Simulation summary

CH2C(CH)CH2 adsorbed on Mo(111) was studied in rev-vdW-DF2, where its d(C_ads–Mo_surf), shortest equals 2.17 angstrom, its longest C–H bond in the adsorbed species equals 1.11 angstrom and its longest C-C bond length in the adsorbate equals 1.48 angstrom.